Calculated properties

| formula | space group | case | theory | refractive index n at 1550 nm (below the direct band gap) | optical birefringence at λ = 1550 nm (provided ħω is below the direct bandgap) |
|---|---|---|---|---|---|
| InGa2N3 | Cc | gap: own, wavelength: 1550, thickness: 500 | r2SCAN with independent particles and r2SCANh's gap, at 1550 nm | 2.41 | 0.017 |